crystal, symmetry, system, method, remark, change in net spin moment caused by a single vacancy [Bohr magnetons]
AlZr4N3 (aluminum zirconium nitride), P6_3/mmc, neutral nitrogen monovacancy (V_N), r2SCAN, -, 0.00
MnCo2Ga4, Immm, neutral Mn vacancy, r2SCAN, -, 2.47
GeTe5Y5, C2/m, neutral tellurium monovacancy (V_Te), r2SCAN+rVV10, -, 0.00
Sr2BiV3O11 (strontium bismuth vanadium oxide), P-1, neutral vanadium monovacancy (v_V), r2SCAN, -, 1
CaCl2-type calcium dibromide, -, neutral calcium monovacancy (V_Ca), r2SCAN+rVV10, -, 2
Li2Pb2S3, C2/m, neutral S vacancy, HSE06+D3, -, 0.00
Pd3Bi2As (palladium bismuth arsenide), Cmc2_1, neutral bismuth monovacancy (V_Bi), r2SCAN, -, 0.00
YSc5N6, C2/m, neutral N vacancy, r2SCAN, -, 0.00
Ho2ScSe2Si, Immm, neutral selenium monovacancy (V_Se), r2SCAN, 4f moments left out, 0.00
InSbTe4, C2/m, neutral tellurium monovacancy (V_Te), r2SCAN+rVV10, -, 0.00
AgCd2GaS2Se2, Cm, neutral silver monovacancy (V_Ag), r2SCAN+rVV10, -, 0.00
AgZn6InTe8 (silver zinc indium telluride), P-42m, neutral silver monovacancy (V_Ag), r2SCAN+rVV10, -, 0.00
Ge2Na2O7Zr, P-1, neutral oxygen monovacancy (V_O), r2SCAN, -, 0.00
NaCl-type barium monoxide, -, neutral oxygen monovacancy (V_O), r2SCAN+rVV10, -, 1.03
Ni3V2O8, Cmce, neutral Ni vacancy, r2SCAN+U, -, -4
YZr2N2 (yttrium zirconium nitride), Immm, neutral nitrogen monovacancy (V_N), r2SCAN, -, 0.00